{"formula": "α-cristobalite SiO2(101) with 4.9 single silanols per nm²", "case": "reaction O-Sn(NMe2)3* + NH2 → O-Sn(NMe2)2(NMeCH2)* + NH3 (hydrogen abstraction by a radical; following O-H* + Sn(NMe2)4 → O-Sn(NMe2)3* + HNMe2; the grafted Sn is bonded to one O of the surface), 1.63 nm² cell", "xc": "r2SCAN+rVV10", "remark": "not checked against measurements", "adsorption energy prior to reaction, negative for binding [eV]": -0.16, "reaction energy ΔE, separated reactants → separated products [eV]": -0.82, "reaction energy ΔE, separated reactants → adsorbed products (before desorption) [eV]": -1.41, "energy of desorption of the gaseous product [eV]": 0.60}
{"formula": "clean vicinal Si(001)-2×1 with rebonded SB steps", "case": "reaction PH3(g) → PH2* + H* (dissociative adsorption) at the two atoms of the upper terrace's last dimer (bare Si and bare Si), 4.73 nm² cell", "xc": "HSE06-D3(BJ)//r2SCAN+rVV10", "remark": "not checked against measurements; a bare dimer is flat rather than buckled in some state; the steps were kept buckled, though a level form with spins is lower in some methods", "adsorption energy prior to reaction, negative for binding [eV]": -1.41}